Compound & System & Functional & Remark & Mean ICOHP in the starting surface of the silver–silver back bonds that remain intact, surface Ag subsequently bonded to 1 added H [eV] & Post-modification mean ICOHP of surviving Ag-Ag back bonds at surface Ag bonded to 1 added H [eV] \\
\hline
H adsorbed on clean Ag(111), coverage 3.5 nm⁻² & 0.86 nm² supercell & r2SCAN+rVV10 & from a provisional projection & -0.62 & -0.58 \\